{"formula": "Sc8C3O", "sg": "R-3m", "xc": "HSE", "DOS within ~0.4 eV of E_F [states/eV per atom]": 0.441}
{"formula": "Au2Ag3", "sg": "I4/mmm", "case": "In at the Ag position (InAg) (next to 8 Ag and 4 Au), 1 of 15 replaced", "xc": "HSE", "DOS within ~0.4 eV of E_F [states/eV per atom]": 0.224}
{"formula": "PtAg3", "sg": "Pm-3m", "case": "In substituting for Ag, 1 in 24", "xc": "r2SCAN+SOC", "DOS within ~0.4 eV of E_F [states/eV per atom]": 0.257}
{"formula": "Zr2CuAu3", "sg": "P4mm", "xc": "r²SCAN", "DOS within ~0.4 eV of E_F [states/eV per atom]": 0.502}
{"formula": "TiTa6W5", "sg": "Immm", "xc": "r²SCAN", "DOS within ~0.4 eV of E_F [states/eV per atom]": 0.846}
{"formula": "HfTiCu2Ge4", "sg": "P4mm", "case": "neutral Ti vacancy defect (VTi), 32 atoms/cell", "xc": "r²SCAN", "DOS within ~0.4 eV of E_F [states/eV per atom]": 0.392}
{"formula": "V3RuCN", "sg": "C2", "xc": "GGA-PBEsol", "remark": "doubtful: the average over energy may be far from the value at the Fermi level itself, and can even change the other way", "DOS within ~0.4 eV of E_F [states/eV per atom]": 0.682}
{"formula": "VW3Cr2B4", "sg": "C2", "xc": "HSE", "DOS within ~0.4 eV of E_F [states/eV per atom]": 0.335}
{"formula": "ScNbC2", "sg": "P63/mmc", "case": "La substituting for Sc, 1 in 8", "xc": "BLYP", "DOS within ~0.4 eV of E_F [states/eV per atom]": 0.301}
{"formula": "Co2Ge", "sg": "P4/nmm", "case": "neutral B interstitial, 24-atom cell", "xc": "HSE", "DOS within ~0.4 eV of E_F [states/eV per atom]": 0.182, "spin polarisation near the Fermi level [%]": 37.58, "total spin moment per cell [Bohr magnetons]": 23, "largest single-site spin moment (m_max) [Bohr magnetons]": 1.972}
{"formula": "TiNbMo6", "sg": "Amm2", "case": "neutral Ti-on-Nb antisite (TiNb), 32 atoms/cell", "xc": "OFR2", "DOS within ~0.4 eV of E_F [states/eV per atom]": 0.700}
{"formula": "Hf2TiTaN", "sg": "P4/mmm", "xc": "optPBE-vdW", "DOS within ~0.4 eV of E_F [states/eV per atom]": 0.754}
{"formula": "CaNiRuGe2", "sg": "I-4m2", "case": "Mo at the Ru position (MoRu), 1 of 5 replaced", "xc": "optB88-vdW", "DOS within ~0.4 eV of E_F [states/eV per atom]": 0.458}
{"formula": "TiNbWAl", "sg": "F-43m", "case": "neutral W-on-Ti antisite (WTi), 32 atoms/cell", "xc": "TPSS", "DOS within ~0.4 eV of E_F [states/eV per atom]": 0.794}
{"formula": "ScTi2InC", "sg": "P4/mmm", "xc": "r2SCAN-L", "DOS within ~0.4 eV of E_F [states/eV per atom]": 0.699}
{"formula": "ZrCoPt2", "sg": "I4/mmm", "case": "neutral Pt-on-Co antisite (PtCo), 36 atoms/cell", "xc": "GGA-PBEsol", "DOS within ~0.4 eV of E_F [states/eV per atom]": 0.729, "spin polarisation near the Fermi level [%]": -49.76, "total spin moment per cell [Bohr magnetons]": 11.57, "largest single-site spin moment (m_max) [Bohr magnetons]": 1.430}
{"formula": "BaLaSb", "sg": "I4/mmm", "xc": "rVV10", "DOS within ~0.4 eV of E_F [states/eV per atom]": 1.176}
{"formula": "FeGa4Al", "sg": "I4/mcm", "xc": "r²SCAN", "DOS within ~0.4 eV of E_F [states/eV per atom]": 0.395, "spin polarisation near the Fermi level [%]": -34.76, "largest single-site spin moment (m_max) [Bohr magnetons]": 1.588}
{"formula": "Ni2GaP", "sg": "P2_1/c", "xc": "r2SCAN+rVV10", "DOS within ~0.4 eV of E_F [states/eV per atom]": 0.304}
{"formula": "Au2In2BiSb", "sg": "P-4m2", "case": "Sn at the In position (SnIn) (site 1 of 2), Sn doping level: 12.5%", "xc": "r²SCAN", "DOS within ~0.4 eV of E_F [states/eV per atom]": 0.389}
{"formula": "Sc4C2Bi", "sg": "R-3m", "xc": "GGA-PBEsol", "DOS within ~0.4 eV of E_F [states/eV per atom]": 0.606, "elastic constant C11 [GPa]": 195.0, "elastic constant C12 [GPa]": 58.91, "elastic constant C13 [GPa]": 28.12, "elastic constant C33 [GPa]": 153.0, "elastic constant C44 [GPa]": -14.72}
{"formula": "Ti3Se4STe", "sg": "Cm", "xc": "HSE06+D3(BJ)", "DOS within ~0.4 eV of E_F [states/eV per atom]": 0.186}
{"formula": "Zr2TiTe6", "case": "neutral Ti-on-Zr antisite (TiZr) in a sheet, 27 atoms/cell", "xc": "HSE", "remark": "doubtful", "DOS within ~0.4 eV of E_F [states/eV per atom]": 0.213}
{"formula": "D022 TaPd3", "case": "Mg at the Pd position (MgPd) (site 1 of 2), 1 of 27 replaced", "xc": "r²SCAN", "DOS within ~0.4 eV of E_F [states/eV per atom]": 0.393}
{"formula": "Zr5AlPb2", "sg": "C2/c", "case": "Sn at the Al position (SnAl), 1 of 4 replaced", "xc": "r2SCAN+SOC", "DOS within ~0.4 eV of E_F [states/eV per atom]": 0.856}
{"formula": "TaMo7Ga4C4", "sg": "Aem2", "case": "far pair", "xc": "r²SCAN", "DOS within ~0.4 eV of E_F [states/eV per atom]": 0.545, "pair interaction energy E_int (negative values indicate attraction) [eV]": 0.013}
{"formula": "Sr3Au4Al2", "sg": "C2/m", "case": "Cu at the Au position (CuAu) (3-fold site), 1 of 12 replaced", "xc": "OFR2", "DOS within ~0.4 eV of E_F [states/eV per atom]": 0.542}
{"formula": "HfCuAl2", "sg": "P4/mmm", "case": "neutral Cu vacancy defect (VCu), 32 atoms/cell", "xc": "SG4", "DOS within ~0.4 eV of E_F [states/eV per atom]": 0.396}
{"formula": "TiCoNi6", "sg": "P4/mmm", "case": "Mn at the Ni position (MnNi) (site 2 of 2), 1 of 24 replaced", "xc": "GAM", "DOS within ~0.4 eV of E_F [states/eV per atom]": 1.010, "spin polarisation near the Fermi level [%]": -69.66, "total spin moment per cell [Bohr magnetons]": 19.01, "largest single-site spin moment (m_max) [Bohr magnetons]": 3.387}
{"formula": "Ir3PtCu4", "sg": "C2/m", "case": "Ag at the Ir position (AgIr) (next to 8 Cu, 2 Ir and 2 Pt), Ag doping level: 16.7%", "xc": "rVV10", "DOS within ~0.4 eV of E_F [states/eV per atom]": 0.908}
{"formula": "Y6In2O", "sg": "Fm-3m", "xc": "r2SCAN+rVV10", "DOS within ~0.4 eV of E_F [states/eV per atom]": 0.859}
{"formula": "Y2Rh3Si", "sg": "R-3m", "case": "neutral Rh-on-Si antisite (RhSi), 24 atoms/cell", "xc": "GGA-PBEsol", "DOS within ~0.4 eV of E_F [states/eV per atom]": 0.564}